Simulation summary

| Compound | Space group | System | Method | Result |
|---|---|---|---|---|
| tetragonal Ga2ZnAu3 | P4/mmm | - | DFT (r2SCAN) | density of states within about 0.2 eV of the Fermi energy 0.254 states/eV per atom; isotropically averaged Drude plasma energy 7.436 eV; Drude plasma frequency for light polarized in the basal plane 7.762 eV; intraband plasma energy for polarisation parallel to the c axis 6.737 eV; ρ0λ averaged over transport directions 10.89 10⁻¹⁶ Ω m²; product of resistivity and electron mean free path in the ab plane 10.31 10⁻¹⁶ Ω m² |
| tetragonal AuSr2O4 | I4/mmm | at the lattice parameters of Sr2CuO4 | hybrid DFT (HSE06) | density of states within about 0.2 eV of the Fermi energy 0.067 states/eV per atom |
| TiVW2 | P4/mmm | - | HSE12 | density of states within about 0.2 eV of the Fermi energy 0.903 states/eV per atom; mean magnitude of the group velocity on the Fermi surface 5.500 10⁵ m/s |
| YPtAuAg | I-4m2 | -0.5% uniaxial strain along [001] | DFT (r2SCAN) | density of states within about 0.2 eV of the Fermi energy 0.517 states/eV per atom; mean magnitude of the group velocity on the Fermi surface 4.960 10⁵ m/s; strain energy Es 0.167 meV/atom; σ (uniaxial, tension positive) -0.198 GPa |